Task: estimate the r2SCAN result for Zr segregated to the coincidence interface between Ru(0001) and Si-terminated 3C-SiC(111) (solute at its lowest-energy site, one per 0.76 nm², with SiC strained 1.4% and 1.4% to fit a 4:3 surface-cell match at 30° rotation) (remark: an idealized interface, with no sites tried inside the SiC).
Answer: shortest Zr-C distance from the solute 2.47 Å, shortest Zr-Ru distance from the solute 2.72 Å, shortest Zr-Si distance from the solute 2.78 Å, QTAIM charge of the Zr solute 1.64 e, Hirshfeld magnetic moment on the Zr solute atom 0.00 Bohr magnetons and Voronoi cell volume of the Zr solute 15.1 Å3